First-principles data

GGA-PBEsol run on hafnium cobalt arsenide HfCo₄As₂ in P4₂/mnm finished: ΔHf = -0.45 eV per atom
TM run on MgAg₂GeO₄ in I4̄ (remark: doubtful: it includes the strain energy of another functional's geometry) finished: ΔHf = -1.37 eV per atom
r²SCAN-L run on SrV2O6 in C2/c (remark: doubtful: it includes the strain energy of another functional's geometry) finished: ΔHf = -2.75 eV per atom
WC run on InAl3As3Sb in R3m (remark: doubtful: it includes the strain energy of another functional's geometry) finished: ΔHf = -0.29 eV per atom
MACE-MPA-0 (machine-learned potential) run on intermetallic TiCuAl₄ in I4/mmm finished: ΔHf = -0.05 eV per atom
HSE run on intermetallic LaScGa₂ in P4/mmm finished: ΔHf = -0.64 eV per atom
LDA run on ZnAl in P4/nmm (remark: doubtful: it includes the strain energy of another functional's geometry) finished: ΔHf = 0.02 eV per atom
optPBE-vdW run on Cs2KRbTe2Se4 in Cm finished: ΔHf = -0.91 eV per atom
LDA run on Ir2AlInO8 in P-1 (remark: doubtful: it includes the strain energy of another functional's geometry) finished: ΔHf = -1.74 eV per atom
WC run on scandium aluminum gallium oxide Sc₆AlGaO₂ in Fmmm (remark: doubtful: it includes the strain energy of another functional's geometry) finished: ΔHf = -1.48 eV per atom
vdW-DF2 run on cesium copper cadmium sulfide CsCuCdS₂ in Cmme finished: ΔHf = -0.91 eV per atom
r²SCAN+D3(BJ) run on Ti2TaSiGe5 in C2 finished: ΔHf = -0.41 eV per atom
GGA-PBEsol run on intermetallic Ba₂SrGa in P4/mmm finished: ΔHf = -0.20 eV per atom
PET-OMat-S (machine-learned potential) run on intermetallic Fe₅Al₂ in R3̄m finished: ΔHf = -0.22 eV per atom
r²SCAN run on manganese iron cobalt germanide Mn₆Fe₃Co₂Ge in Cmmm (remark: doubtful: it includes the strain energy of another functional's geometry) finished: ΔHf = 0.02 eV per atom
r²SCAN run on gadolinium telluride Gd₂Te₃ in Pnma finished: ΔHf = -1.63 eV per atom
r²SCAN run on Hf6Ni2CO in C2/m finished: ΔHf = -1.05 eV per atom
rev-vdW-DF2 run on Sn₄Zn₄Te₅Se₃ in Cmm2 finished: ΔHf = -0.31 eV per atom
BEEF-vdW run on BiIn3Sb2Te9 in Cm, sheet, 1 layer (remark: doubtful: it includes the strain energy of another functional's geometry) finished: ΔHf = -0.15 eV per atom
PET-MAD-S 1.6 (machine-learned potential) run on Tl₂GeF₆ in Fm3̄m finished: ΔHf = -2.49 eV per atom
PET-MAD-S 1.6 (machine-learned potential) run on lanthanum palladium silver phosphide La₂Pd₃AgP₄ in P4̄m2 finished: ΔHf = -0.98 eV per atom
HSE run on KNa₂H₃Cl₆ in C2/m finished: ΔHf = -1.25 eV per atom
HSE run on KCN₆O₂ in P1̄ (remark: doubtful) finished: ΔHf = 0.05 eV per atom
PET-OMat-S (machine-learned potential) run on silver aluminum gallium telluride Ag₄AlGa₃Te₈ in Cm finished: ΔHf = -0.25 eV per atom